DFT results

crystal  space group  system  functional  result
CeNI  P4/nmm  -  rVV10  lowest ω_opt(Γ) (< 0 if imaginary) 58.06 cm-1
HfMnAu4  C2/m  shear strain of +1.5% between the [010] and [100] directions  HISS  computed VBM–CBM gap 0.00 eV